| Formula | Case | Method | Remark | Result |
|---|---|---|---|---|
| (001)-oriented polar orthorhombic Hf$_{0.5}$Zr$_{0.5}$O$_2$ (space group Pca2_1) between short-circuited tantalum-terminated TaN(111) electrodes | cation-ordered alloy, 8 cation planes thick, rocksalt TaN coherently strained to the film, sharp interfaces, no domain walls, P with respect to cubic fluorite, hydrogen excess of 1/2 per outermost cation at the upper interface, P away from that interface | r2SCAN+rVV10 | not checked against measurements; an electrode reconstructed in the reference capacitor; includes any change in the interface's reconstruction | interface hydrogenation energy with respect to the stoichiometric interface and H$_2$ at 0 K, with no corrections applied -0.67 eV per H added |
| α-cristobalite SiO$_2$(101) with a single-silanol density of 4.9 nm⁻² | band of the O-H stretch of hydrogen-bonded OH bonded to Ge (the higher in wavenumber of 2 such; one mode per cell) at the reacting site after the step Ge-O-H* + Hf(NMe2)4 → Ge-O-Hf(NMe2)3* + HNMe2 (earlier: GeCl4 binds at O-H and loses Cl as HCl, then H2O replaces the grafted group's Cl with OH, releasing HCl (three times)), cell area 1.6 nm² | r2SCAN+rVV10 | such values missed their lab check in r2SCAN+rVV10; the product may have lower forms | ω$_{harm}$ 3407 cm-1; ω$_{harm}$ (D in place of H) 2482 cm-1 |
| an intermediate of the gas-phase ligand exchange WOF4 + Al(C2H5)3 → WO(C2H5)F3 + Al(C2H5)2F | singlet, with both the old and the new bonds | ωB97X-V | - | d(Al–F) for the bond formed by the reaction 1.88 Å; Al–F Mayer BO (bond made in the reaction) 0.45 |
| a free-standing (100) film of 6 cation layers cut from cubic (fluorite, Fm-3m) CeO2 | with 3 HF taken up on each face per 29 Å² cell | LDA on r2SCAN+rVV10 geometries | not checked against measurements; some molecules are loosely bound and turn easily; sensitive to the arrangement of H | magnitude of the vacuum-level offset between the two faces 0.00 eV |